{"formula": "TaMoRuPt", "sg": "Pmmm", "xc": "r2SCAN+SOC", "formation energy from the elements [eV/atom]": -0.38}
{"formula": "HgZn4Te5", "sg": "P3m1", "xc": "DFT-HSE06", "remark": "doubtful: it includes the strain energy of another functional's geometry", "formation energy from the elements [eV/atom]": -0.53}
{"formula": "ZrCu2Si2", "sg": "I4/mmm", "xc": "PET-OMat-S (machine-learned potential)", "formation energy from the elements [eV/atom]": -0.49}
{"formula": "HfTi2Rh3Ni2B", "sg": "Amm2", "xc": "DFT-PBEsol", "formation energy from the elements [eV/atom]": -0.75}
{"formula": "HfAgZn", "sg": "P-6m2", "xc": "RPA@r2SCAN", "formation energy from the elements [eV/atom]": -0.05}
{"formula": "CsCaBr2Cl", "sg": "Cmmm", "xc": "optB88-vdW", "remark": "doubtful: it includes the strain energy of another functional's geometry", "formation energy from the elements [eV/atom]": -2.44}
{"formula": "InGa4N4Sb", "sg": "Cm", "xc": "DFT-r2SCAN", "formation energy from the elements [eV/atom]": -0.18}
{"formula": "SnPtO4", "sg": "Fdd2", "xc": "WC", "formation energy from the elements [eV/atom]": -1.10}
{"formula": "Ni6InSb", "sg": "P-6m2", "xc": "DFT-HSE06", "remark": "doubtful: it includes the strain energy of another functional's geometry", "formation energy from the elements [eV/atom]": -0.11}
{"formula": "Sr2Mn2OTe2F2", "sg": "I4/mmm", "xc": "DFT-PBEsol", "formation energy from the elements [eV/atom]": -2.00}
{"formula": "Ca5Ga", "sg": "P4/mmm", "xc": "DFT-HSE06", "remark": "doubtful: it includes the strain energy of another functional's geometry", "formation energy from the elements [eV/atom]": -0.15}
{"formula": "NaInSe2", "sg": "R3m", "xc": "DFT-r2SCAN", "formation energy from the elements [eV/atom]": -0.98}
{"formula": "ScTiO", "sg": "P4/nmm", "xc": "LAK", "formation energy from the elements [eV/atom]": -2.08}
{"formula": "BaPdSb2", "sg": "Cmcm", "xc": "PET-MAD-S 1.6 (machine-learned potential)", "formation energy from the elements [eV/atom]": -0.92}
{"formula": "PtAl4Si", "sg": "P4/mmm", "xc": "SCAN+rVV10", "formation energy from the elements [eV/atom]": -0.59}
{"formula": "InAlAsSb", "sg": "Pmmn", "xc": "PET-OMAD-S (machine-learned potential)", "remark": "doubtful: it relaxed to a cell whose proportions differ from the given one's by over 8%", "formation energy from the elements [eV/atom]": 0.01}